DFT results

At the r²SCAN level, Ge3C [R3m, no. 160] (-1.5% uniaxial strain along [11-20]) shows an a of 3.627 Å, a unit cell dimension c of 18.16 Å, a density of 5.591 g/cm3, an avg. NN distance r_NN of 2.116 Å, a d_min(C–first shell) of 1.992 Å and a longest C–X distance (X = first-shell neighbor) of 2.189 Å.

According to TPSSh, RbVCl6 [C2/m, no. 12] (remark: doubtful: it relaxed to a cell whose proportions differ from the given one's by over 8%) has a calculated E_gap of 1.72 eV.

At the r²SCAN level, YRhPb [P4/nmm, no. 129] shows an electronic DOS in a window of about ±0.4 eV centered on the Fermi energy of 0.655 states/eV per atom and a highest phonon frequency at q = 0 for the cell used in the calculation of 171.9 cm⁻¹.

According to SevenNet-0 (machine-learned potential), BeCdZn2O4 [R3m, no. 160] (remark: without LO-TO splitting) has a highest phonon wavenumber at q = 0 (without LO–TO splitting) of 905 cm⁻¹.

At the r²SCAN level, Nb5In [P4/mmm, no. 123] (+3.6% biaxial strain in the (001) plane, other dimensions held) shows a lowest Γ-point phonon frequency excluding acoustic modes (imaginary reported as negative) of 82.25 cm⁻¹.

According to r²SCAN, ordered In0.125Ga0.125Al0.75N [P3m1, no. 156] has a calculated minimum direct band gap of 1.550 eV.

According to LDA, Hg3In3As2PSe3 [Cm, no. 8] has a ΔH_f of -0.28 eV per atom.

According to GGA-PBEsol, NiAs-type PtSn [P63/mmc, no. 194] has a lowest Γ-point phonon frequency excluding acoustic modes (imaginary reported as negative) of 76.82 cm⁻¹.

At the GGA-PBEsol level, ordered Ti2CS0.5Se0.5 [P-6m2, no. 187] shows an elastic modulus C33 of 360.1 GPa, an elastic modulus C44 of 166.6 GPa, a ν_H of 0.202, a longitudinal sound velocity v_l (polycrystalline) of 8.287 km/s, a speed of sound (shear waves, polycrystal) of 5.063 km/s and an elastic-constant Debye temperature T_D of 716.2 K.

According to GGA-PBEsol, L12 ScIr3 (remark: without LO-TO splitting) has a highest phonon wavenumber at q = 0 (without LO–TO splitting) of 267 cm⁻¹.

At the r2SCAN+rVV10 level, Sc6AlN7 [Immm] (+1.6% biaxial strain in the (001) plane) shows a strain energy per atom of 8.706 meV/atom and an average in-plane stress (σ_xx + σ_yy)/2 (tensile > 0) of 7.798 GPa.

At the GGA-PBEsol level, MgMnTeO6 [P312] (remark: not the ground state) shows a mean atomic volume of 10.8 Å3/atom.